With r2SCAN, we obtain for NaPd6TlB2 (space group P6/mmm) a net spin moment of 0.00 μ_B/atom.
Calculations on BaHSBr (space group R3m) with r2SCAN+rVV10 yield a net spin moment of 0.00 μ_B/atom.
Calculations on NH$_{4}$Na$_{2}$I$_{3}$ (space group Imm2) with r2SCAN+rVV10 yield a net spin moment of 0.00 μ_B/atom.
With r2SCAN, we obtain for Li2MoRuAl4 (space group P4/mmm) a net spin moment of 0.00 μ_B/atom.
Calculations on LiSrLuN2 (space group P3m1) with r2SCAN yield a net spin moment of 0.00 μ_B/atom.
As measured, MnP (Pnma) has a saturation moment per atom of 0.6 μB. With r2SCAN, we obtain for MnP (space group P6$_{3}$/mmc) a net spin moment of 0.00 μ_B/atom.
With r2SCAN, we obtain for LiMgGaSn (space group P4mm) a net spin moment of 0.00 μ_B/atom.
With r2SCAN, we obtain for Ho$_{3}$ScNb$_{4}$C$_{8}$ (space group R$\bar{3}$m) (remark: 4f moments left out) a net spin moment of 0.00 μ_B/atom.